Simulation summary

## Be3B2O3N2 in Pmn2_1, orthorhombic
PBE results
calculated density: 3.16 g/cc
ΔE vs. competing phases: 97 meV atom⁻¹
atomization energy per atom: 6.41 eV/atom

## NdIrSb (neodymium iridium antimonide) in P6_3mc, hexagonal
r2SCAN results
calculated density: 11.18 g/cc
ΔE vs. competing phases: 33 meV atom⁻¹
DOS at the Fermi level: 0.38 per eV per atom

## Sc2PtSn2 intermetallic in Immm, orthorhombic
r2SCAN results
calculated density: 7.93 g/cc
ΔE vs. competing phases: 284 meV atom⁻¹
atomization energy per atom: 4.71 eV/atom
DOS at the Fermi level: 0.70 per eV per atom

## CsCl-type MgAg
r2SCAN results
calculated density: 6.09 g/cc
atomization energy per atom: 2.50 eV/atom
DOS at the Fermi level: 0.27 per eV per atom
measured: density 6.042 g/cm³ (single crystal, 298 K)